{"formula": "cubic boron monoarsenide", "sg": "#216", "case": "B-site P, charge +2, no free-carrier scattering, 1e20 defects/cm³, 300 K, relaxation-time approximation", "xc": "r2SCAN + T-matrix and Boltzmann transport", "remark": "this method missed its lab check on dopants that give free carriers", "frequency below which phonons carry 50% of the heat [THz]": 4.8, "phonon mean free path at 50% cumulative thermal conductivity [nm]": 330}
{"formula": "bixbyite In2O3", "sg": "Ia-3", "case": "300 K, relaxation-time approximation", "xc": "r2SCAN + Boltzmann transport (3- and 4-phonon and isotope scattering)", "frequency below which phonons carry 10% of the heat [THz]": 0.49, "frequency below which phonons carry 50% of the heat [THz]": 1.6, "frequency below which phonons carry 90% of the heat [THz]": 4.0}
{"formula": "diamond-cubic Ge", "sg": "Fd-3m", "case": "Al on Ge's site, charge -1, no free-carrier scattering, 1e20 defects/cm³, 300 K, relaxation-time approximation", "xc": "HSE06 (partly with r2SCAN force constants) + T-matrix and Boltzmann transport", "remark": "the same calculation in r2SCAN missed its lab check on dopants that give free carriers", "frequency below which phonons carry 50% of the heat [THz]": 1.3, "phonon mean free path at 50% cumulative thermal conductivity [nm]": 530}
{"formula": "rutile SnO2", "sg": "P42/mnm", "case": "P on O's site, charge +5, P relaxed off the site, like an interstitial beside a vacancy, no free-carrier scattering, 1e20 defects/cm³, 300 K, relaxation-time approximation", "xc": "r2SCAN + T-matrix and Boltzmann transport", "remark": "this method missed its lab check on dopants that give free carriers; the defect's scattering is probably a little low; its structure depends on the supercell's size", "frequency below which phonons carry 50% of the heat [THz]": 2.2, "phonon mean free path at 50% cumulative thermal conductivity [nm]": 31}